Computed values

When a Mo_Al center in Ga₇AlAs₈ (F4̄3m, no. 216) (alloy with an ordered atomic arrangement) is calculated with DD-RSH-CAM, the highest stable charge state is 1 e and the lowest thermodynamically stable charge state is -1 e.